Simulation summary

## Si(111), with one F on each top Si atom, etch step (*Si)2SiF2 + HCl(g) → (*Si)SiClF2 + *SiH (HCl breaking the Si-Si back bond; once the site has reacted with 1 F2), 1.15 nm² cell
transition-state theory on rev-vdW-DF2//r²SCAN+rVV10 results
remark: r2SCAN+rVV10 missed its lab check on barriers; an adsorbed atom starts beneath the surface
log10 of the reaction rate per free site in s⁻¹ from the gas phase at 1 Torr and 25 °C: -18.0
log10 of the reaction rate per free site in s⁻¹ from the gas phase at 1 Torr and 250 °C: -9.2
log10 of the reaction rate per free site in s⁻¹ from the gas phase at 1 Torr and 600 °C: -4.5
log10 of the rate constant in s⁻¹ for reaction from the adsorbed state at 25 °C: -11.2